Computed values

## InGaZnO$_{4}$ in the amorphous state, O atom (bonded to 1 In, 1 Ga and 1 Zn; to 1 In, 1 Ga and 2 Zn without the defect; 2.65 Å from the defect) at interstitial H (charge -1; as a hydroxyl; nearest metals Zn at 2.6 Å, Ga at 2.7 Å, In at 2.7 Å, Zn at 2.8 Å and Ga at 2.8 Å)
HSE06 on r²SCAN geometries results
remark: such values missed their lab check; a learned potential made the glass; metals trap two of the electrons, and in HSE06 such forms are almost never as stable as charge +1
nuclear quadrupole coupling constant C_Q of ¹⁷O: 4.96 MHz